Simulation summary

Calculations on vacancy-assisted Cu migration in platinum dialuminide (PtAl₂) in Fm3̄m (replacing aluminum, with an aluminum-site vacancy as its partner) with r2SCAN (remark: this method missed its lab check) yield an Ea for diffusion at constant cv of 0.95 eV.
Calculations on a freestanding [21̄1̄0]-oriented nanowire, 0.98 nm in diameter, of Al₃Pd₂ in P3̄m1 (wire stoichiometry Al₁₂Pd₈, 20 atoms in the 1D unit cell, temperature 300 K, axial current flow) with RPBE on rescaled r²SCAN geometries (remark: not checked against measurements) yield a ballistic Landauer conductance at μ − EF = -0.2 eV of 7.80 G₀, a ballistic Landauer conductance at μ − EF = -0.1 eV of 8.08 G₀, a ballistic Landauer conductance at μ − EF = +0.1 eV of 8.07 G₀ and a ballistic Landauer conductance at μ − EF = +0.2 eV of 7.62 G₀.